Computed values

YIrGa (space group Pnma), (001) surface, 11.5 Å film by r2SCAN+SOC → work function 3.0 eV